DFT results

wurtzite magnesium telluride, under uniaxial strain of -4.5% in the [112̄0] direction, other dimensions fixed by HSE06 hybrid DFT → calculated electronic band gap 3.33 eV [lab value: unstrained MgTe (β, wurtzite, P63mc): band gap = 3.49 eV (direct)]
chalcopyrite CuGaSe2 (space group I-42d), -1.6% biaxial strain in the (110) plane by HSE06 hybrid DFT → calculated electronic band gap 1.50 eV [lab value: unstrained CuGaSe2 (chalcopyrite, I-42d): band gap = 1.68 eV]
Sr₂Cr₂O₅ (space group Pmmm), cell parameters taken from Sr₂Ti₂O₅ by optPBE-vdW → calculated electronic band gap 0.00 eV
ordered TiSe₂.₅S₀.₅ (space group Pm) by rev-vdW-DF2 → calculated electronic band gap 0.00 eV
Fe2CoPt2Ni (space group P4mm) by r2SCAN meta-GGA → calculated electronic band gap 0.00 eV
Co₃Pt₄Cu₅ (space group P3m1), ε_[112̄0] = -1.5%, uniaxial by HISS → calculated electronic band gap 0.00 eV
Mg₂TiSiN₄ (space group Pmc2₁) by HSE06 hybrid DFT → calculated electronic band gap 3.59 eV
Pb₃SnCd₂Te₆ (space group P3̄m1), P3̄m1 configuration, 17% heteroatomic pairs by HSE06 hybrid DFT → calculated electronic band gap 0.34 eV
Ag₃Au₃In₂ (space group C2), ε_biax = +3% in the (001) plane by r2SCAN meta-GGA → calculated electronic band gap 0.00 eV
TaMnNi₆ (space group P4/mmm) by TM → calculated electronic band gap 0.00 eV
Cu₆Sn (space group R3̄m) by r2SCAN meta-GGA → calculated electronic band gap 0.00 eV
AcCd₂BiO₆ (space group R3), ε_biax = -1.2% in the (0001) plane by HSE06 hybrid DFT → calculated electronic band gap 2.33 eV
Sn₄C₂TeSe (space group P6̄m2), pressurized to 6 GPa by HSE06 hybrid DFT → calculated electronic band gap 0.00 eV
TaAsSe (space group Immm) by r2SCAN+SOC → calculated electronic band gap 0.00 eV
Zn₂GaPN₄ (space group I4̄) by LDA+U → calculated electronic band gap 2.64 eV
Zr₃PdNiCuAl₃ (space group P6̄), ε_biax = +1.5% in the (112̄0) plane by HSE06 hybrid DFT → calculated electronic band gap 0.00 eV